Calculated properties

crystal; symmetry; case; functional; remark; result
β-Si3N4(0001) with 6.0 NH2 and 6.0 NH per nm²; -; "band of the C-C stretch of CH bonded to two C and Ru (mixed with the bend of CH bonded to two C and Ru; 2 modes per cell) at the reacting site after the step N-H* + Ru(EtCp)(dmpd) → N-Ru(EtCp)* + Hdmpd (dmpd = 2,4-dimethylpentadienyl), 1.5 nm² cell"; rev-vdW-DF2; "such values missed their lab check in r2SCAN+rVV10; the product may have lower forms"; intensity-weighted average harmonic wavenumber 1349 1/cm
cubic (zinc-blende) ZnS(110) with H₂S adsorbed two-thirds molecularly and one-third dissociatively as SH and H, at one molecule per surface Zn site; -; band of the antisymmetric C-H stretch of CH3 bonded to Si (6 modes per cell) at the reacting site after the step S-H* + SiMe3(NMe2) → S-SiMe3* + HNMe2, cell area 1.2 nm²; rev-vdW-DF2; the product may have lower forms; intensity-weighted average harmonic wavenumber 3014 1/cm
low-cristobalite SiO₂(101) (single-silanol coverage: 4.9 nm⁻²); -; "band of the O-H stretch of weakly hydrogen-bonded OH bonded to Si (the lower in wavenumber of 2 such; one mode per cell) at the reacting site before the step O-HfI3* + NH3 → O-HfI2(NH2)* + HI (earlier: HfI4 binds at O-H and loses I as HI), cell area 1.6 nm²"; PBEsol; such values missed their lab check in r2SCAN+rVV10; harmonic frequency 3420 1/cm
wurtzite GaN; P63mc; Be on Ga's site next to interstitial Be, charge +1, Cs symmetry, local vibrational mode: the 5th highest of 10, mostly of atoms other than the defect's Be and Be, in a phonon gap; r2SCAN; its lab check passed, but had no case like this; harmonic vibrational frequency 507 1/cm
otherwise H-terminated Si(110); -; band of the umbrella of CH3 bonded to Ga (2 modes per cell) at the reacting site after the step Ga(CH3)3(g) → Ga(CH3)2* + CH3* (at two bonded surface atoms (bare Si and bare Si)), cell area 1.3 nm²; r²SCAN+rVV10; the product may have lower forms; "intensity-weighted average harmonic wavenumber 1201 1/cm; ω_harm (D in place of H) 930 1/cm"
A-lanthanum sesquioxide; -; nearest-neighbor F_O–Si_La pair, charge 0, at a 4-fold site of O, C1 but nearly Cs symmetry, local vibrational mode: the highest of 2; RPBE at r²SCAN's lattice; its lab check passed, but had no case like this; harmonic vibrational frequency 639 1/cm
bare Mo(110); -; "band of the antisymmetric N-C stretch of CH3 bonded to N (mixed with the rock of CH3 bonded to N; one mode per cell) at the reacting site after the step SiMe3(NMe2) → SiMe3* + NMe2*, 1.1 nm² cell"; r²SCAN+rVV10; "such values missed their lab check in r2SCAN+rVV10; the product may have lower forms"; harmonic frequency 1107 1/cm
hydroxylated m-HfO₂(1̄11) with 2.3 terminal and 2.3 bridging OH groups per nm²; -; band of the antisymmetric S-O stretch of O bonded to Hf and S (one mode per cell) at the reacting site after the step OH* + MeSO3H → O3SMe* + H2O, cell area 1.3 nm²; rev-vdW-DF2; "such values missed their lab check in r2SCAN+rVV10; the product may have lower forms"; harmonic frequency 1062 1/cm
hydroxylated m-ZrO₂(001) with 7.5 bridging OH/nm²; -; "band of the bend of OH bonded to Mo and two Zr (the lower in wavenumber of 2 such; one mode per cell) at the reacting site after the step O-H* + MoO2Cl2 → O-MoO2Cl* + HCl, cell area 1.1 nm²"; r²SCAN+rVV10; "such values missed their lab check in r2SCAN+rVV10; the product may have lower forms; less sure, as it couples to atoms that were held"; harmonic frequency 597 1/cm
Ru(0001) (clean); -; band of the symmetric Ga-C stretch of CH3 bonded to Ga (one mode per cell) at the reacting site after the step GaMe3 → GaMe2* + Me*, cell area 1.0 nm²; r²SCAN+rVV10; "such values missed their lab check in r2SCAN+rVV10; the product may have lower forms"; "harmonic frequency 510 1/cm; ω_harm (D in place of H) 469 1/cm"
Ir(111) (clean); -; "band of the skeletal bend at CH bonded to two C and Ir (mixed with the rock of CH3 bonded to Pt; skeletal bend at Pt bonded to four C and three Ir; the higher in wavenumber of 2 such; one mode per cell) at the reacting site after the step Pt(MeCp)Me3 → Pt(MeCp)Me2* + Me*, cell area 1.0 nm²"; r²SCAN+rVV10; "such values missed their lab check in r2SCAN+rVV10; other bonds also changed, which the equation doesn't show; the product may have lower forms"; harmonic frequency 801 1/cm
4H-carborundum; P6₃mc; nearest-neighbor Ti_Si–Fᵢ pair, 4H polytype, charge +1, nearly C3v symmetry, local vibrational mode: the only one, mainly a stretch of C-F; r2SCAN; may lie within the host's longitudinal optical band; "harmonic vibrational frequency 1001 1/cm; ω_harm (one ¹²C → ¹³C, 1.44 Å from defect F) 988 1/cm"